Task: estimate the BEEF-vdW result for ZnPd5Ti4 (space group P4/mmm, #123).
Answer: D(E) averaged from about 0.4 eV below to about 0.4 eV above E_F 1.059 states/eV per atom

Task: estimate the M06-SX result for LaYMn2Al6 (space group Fm-3m).
Answer: D(E) averaged from about 0.4 eV below to about 0.4 eV above E_F 0.215 states/eV per atom

Task: estimate the DFT-HSE06 result for iron-site indium (In_Fe) in D019 SnFe3 (space group P63/mmc, #194) (1 out of 18).
Answer: D(E) averaged from about 0.4 eV below to about 0.4 eV above E_F 0.315 states/eV per atom, spin polarization near E_F -32.01 %, net spin magnetic moment per cell 49.09 Bohr magnetons and maximum site-projected spin moment 3.118 Bohr magnetons

Task: estimate the DFT-HSE06 result for P substituting for Ge (site 4 of 5) in SnGe9 (space group Cm) (1 in 27).
Answer: D(E) averaged from about 0.4 eV below to about 0.4 eV above E_F 0.166 states/eV per atom

Task: estimate the optPBE-vdW result for silicon-site arsenic (As_Si) (next to 3 Ge, 3 Mo, 2 Si and 2 Ta) in Mo3TaGe4Si4 (space group Pm, #6) (1 out of 8).
Answer: D(E) averaged from about 0.4 eV below to about 0.4 eV above E_F 0.179 states/eV per atom

Task: estimate the DFT (LDA) result for Ga3PtFe2U3 (space group P-6, #174).
Answer: D(E) averaged from about 0.4 eV below to about 0.4 eV above E_F 1.682 states/eV per atom, spin polarization near E_F 21.24 % and maximum site-projected spin moment 0.659 Bohr magnetons

Task: estimate the DFT-HSE06 result for a neutral aluminum monovacancy (V_Al) (12-fold site) in Al6Pd4Ca (space group P-6m2, #187) (33-atom supercell).
Answer: D(E) averaged from about 0.4 eV below to about 0.4 eV above E_F 0.318 states/eV per atom

Q: What does DFT-PBEsol give for a neutral aluminum monovacancy (V_Al) (next to 6 Al, 4 Ir and 4 Pt) in Al4NiPtIr2 (space group P4mm, #99) (32-atom supercell)?
A: The D(E) averaged from about 0.4 eV below to about 0.4 eV above E_F is 0.330 states/eV per atom.